First-principles data

| formula | space group | case | theory | remark | result |
|---|---|---|---|---|---|
| BaSrH3I | C2/m, no. 12 | - | PET-OMat-S (machine-learned potential) | without LO-TO splitting | top zone-centre optical mode 941 1/cm |
| BeCu2SiS4 | I-42m, no. 121 | +3% biaxial (100) strain at constant perpendicular cell length | GGA-PBEsol | doubtful | static dielectric constant κ 10 |
| PtNiAgAl3 | P4mm | - | r²SCAN-L | - | near-Fermi-level density of states (DOS, window half-width ≈ 0.2 eV) 0.304 states/eV per atom |
| NiAgGaAl | F-43m | - | SevenNet-l3i5 (machine-learned potential) | - | atomic volume 14 A^3/atom |